First-principles data

compound  system  method  remark  E_elec(products) − E_elec(reactants) [eV]  reaction free energy at 200 °C with each gas at 1 bar [eV]  reaction free energy at 300 °C with each gas at 1 bar [eV]  reaction free energy at 400 °C with each gas at 1 bar [eV]
Mo(CH2CHCH2)4/CH3CH2OH process for Mo, Mo(CH2CHCH2)4(g) + 2 CH3CH2OH(g) → Mo(s) + 4 CH3CHCH2(g) + 2 CH3CHO(g)  -  r2SCAN+rVV10//rev-vdW-DF2  this method missed its lab check, putting depositions too far uphill  -0.11  -3.39  -4.01  -4.62
reaction Ru(cymene)(chd)(g) + 5 HCHO(g) → Ru(s) + 8 C2H2(g) + 5 CO(g) + 8 H2(g)  chd: 1,3-cyclohexadiene, cymene: p-cymene  RPBE//rev-vdW-DF2  this method missed its lab check, putting depositions too far uphill  19.70  6.83  4.62  2.38